DFT results

| Crystal | Symmetry | Case | Theory | Substitution energy E_sub [eV] |
|---|---|---|---|---|
| Ca₂Ir₅B₄ | #69 | Ni substituting for Ir (Ni_{Ir}) (site 3 of 3), 1 in 15 | hybrid DFT (HSE06) | 0.84 |